Computed values

At the LDA level, ordered Na$_{0.5}$Li$_{0.5}$Cl (No. 123) shows a min. optical phonon freq. at Γ (imag. as negative) of 83.32 cm^-1.

According to PET-OMat-S (machine-learned potential), LiZnPS$_{4}$ (No. 82) (pressure: 1 GPa) has a min. optical phonon freq. at Γ (imag. as negative) of 85.87 cm^-1.

At the PBE level, a sheet of PtSe2 shows a min. optical phonon freq. at Γ (imag. as negative) of 170.3 cm^-1.

According to PET-MAD-S 1.6 (machine-learned potential), CdHgZnSe$_{3}$ (No. 156) has a min. optical phonon freq. at Γ (imag. as negative) of 23.81 cm^-1.

According to MACE-MPA-0 (machine-learned potential), Li4MoO4 (I4/m) has a min. optical phonon freq. at Γ (imag. as negative) of 154.5 cm^-1.

At the SevenNet-l3i5 (machine-learned potential) level, TaW$_{2}$N$_{3}$ (No. 164) shows a min. optical phonon freq. at Γ (imag. as negative) of -121.7 cm^-1.

According to PBE+D3(BJ), InGaSeTe (No. 187) (+1% (0001) biaxial strain) (remark: doubtful: differences from other cells or methods may come from unequal k-meshes, smearings or other settings) has a min. optical phonon freq. at Γ (imag. as negative) of 18.26 cm^-1.

At the PET-OMAD-S (machine-learned potential) level, Cd$_{2}$ZnSeTe$_{2}$ (No. 156) shows a min. optical phonon freq. at Γ (imag. as negative) of 20.26 cm^-1.

At the PBEsol level, Cs$_{4}$Au$_{6}$S$_{5}$ (No. 157) (uniaxially strained by +1.5% along [0001], zero transverse strain) shows a min. optical phonon freq. at Γ (imag. as negative) of 20.25 cm^-1, an average high-frequency dielectric constant of 4.529, a long-wavelength refractive index n$_{∞}$ averaged over polarisation directions of 2.128 and an optical birefringence (extraordinary minus ordinary) of -0.284.

According to SevenNet-0+D3(BJ) (machine-learned potential), GaAlAsSb (No. 156) has a min. optical phonon freq. at Γ (imag. as negative) of 25.88 cm^-1.

According to WC, Sr2HfSnO6 (I4/m) has a min. optical phonon freq. at Γ (imag. as negative) of -70.80 cm^-1.

At the PBEsol level, HfVN2 (P-6m2) (+2.4% biaxial strain in the (0001) plane) shows a min. optical phonon freq. at Γ (imag. as negative) of 142.1 cm^-1.

At the PET-MAD-S 1.6+D3(BJ) (machine-learned potential) level, O3-NaScO$_{2}$ (No. 166) (uniaxially strained by +2.4% along [0001]) shows a min. optical phonon freq. at Γ (imag. as negative) of 167.2 cm^-1.

According to PET-OMat-S (machine-learned potential), AgIn2N (P4/mmm) has a min. optical phonon freq. at Γ (imag. as negative) of -189.9 cm^-1.

According to PBEsol, ordered In$_{0.5}$Ga$_{0.5}$Sb (No. 166) has a min. optical phonon freq. at Γ (imag. as negative) of 72.33 cm^-1.

At the PBE level, Li$_{2}$GeTeO$_{6}$ (No. 146) shows a min. optical phonon freq. at Γ (imag. as negative) of 218.5 cm^-1, an average high-frequency dielectric constant of 4.641 and a long-wavelength refractive index n$_{∞}$ averaged over polarisation directions of 2.154.